First-principles data

Task: estimate the GGA-PBEsol result for the Pb_Ag defect in intermetallic ScAg4 in I4/m (25% Pb-doped) (remark: doubtful: the average over energy may be far from the value at the Fermi level itself, and can even change the other way).
Answer: density of states within about 0.4 eV of the Fermi energy 0.444 states/eV per atom

Task: estimate the SevenNet-0 (machine-learned potential) result for intermetallic CoIn5 in I4/mcm.
Answer: bulk modulus 64 GPa

Task: estimate the r²SCAN result for Bi substituting for Al in Al6Ge5 in R-3c (4.17% Bi).
Answer: lattice parameter a 11.57 Å, c 11.72 Å, average distance from the dopant site to its 5 nearest neighbors 2.893 Å and per-atom volume change ΔV/V0 2.045 %

Q: What does HSE12 give for the (010) surface of intermetallic LaCoAl in P21/c (8.8 Å slab)?
A: The theoretical band gap Eg is 0.00 eV.

Q: What does EV93 give for intermetallic CrFe3Co4 in Fmm2 (remark: doubtful)?
A: The theoretical band gap Eg is 0.00 eV.

Task: estimate the HSE result for Ru7Ni3 in P-6m2 (remark: doubtful: the cell isn't fully relaxed).
Answer: heat of formation 0.03 eV atom⁻¹

Q: What does GGA-PBEsol give for the (110) surface of Ga2Si2O7 in C2/m (9.7 Å slab)?
A: The specific surface energy is 0.69 J/m^2.

Task: estimate the GGA-PBEsol result for the (001) surface of intermetallic Ru2CoAl2 in I4/mmm (7.0 Å slab).
Answer: work function 3.33 eV

Task: estimate the r²SCAN result for intermetallic ScPdNi4 in F-43m.
Answer: density of states within about 0.4 eV of the Fermi energy 1.172 states/eV per atom

Q: What does GW (G0W0@HSE06) give for ordered Zn0.4Hg0.6Se0.2Te0.8 in C2?
A: The theoretical band gap Eg is 0.77 eV.

Task: estimate the PBEsol+DMFT result for the (100) surface of orthorhombic perovskite CoNaF3 (11.2 Å slab) (remark: not the ground state).
Answer: max. long-lived d moment (PM state) 2.934 μB and maximum instantaneous local moment of a d shell 2.946 μB

Q: What does r²SCAN give for the neutral V_Y defect in a sheet of YHSe2 (32-atom cell, μi = μi(pure element))?
A: The ΔEf is 8.34 eV.

Task: estimate the HSE result for the (10-10) surface of Ca2Pd6Sb3 in P-62m (19.7 Å film) (remark: doubtful).
Answer: density of states within about 0.2 eV of the Fermi energy 0.259 states/eV per atom

Q: What does GGA-PBEsol give for the (010) surface of Hf2Co4Ga3 in C2/m (8.6 Å film)?
A: The work function is 4.37 eV.

Task: estimate the mBEEF result for ordered MgSe0.5Te0.5 in P4/mmm.
Answer: electron effective mass 0.26 mₑ

Task: estimate the LDA result for AuAg2S2 in I4/mmm.
Answer: density of states within about 0.4 eV of the Fermi energy 0.221 states/eV per atom